hafnium titanate (HfTiO4) in Cmmm, in the GeTiO4 lattice / PBEsol / wavenumber of the lowest-lying optical phonon at the Brillouin zone centre (negative if imaginary): -161.8 cm^-1
MgZnS2 in Cm, +2.4% biaxial strain in the (001) plane / r²SCAN / energy difference ΔE with respect to the unstrained lattice: 8.880 meV per atom / mean biaxial stress (tension positive): 2.838 GPa
Co6HgSn in R-3m / SevenNet-l3i5 (machine-learned potential) / volume per atom: 13 A^3/atom
Pb3ZnS2Se2 in Cm / r²SCAN / mh* (harmonic average over directions): 0.643 m0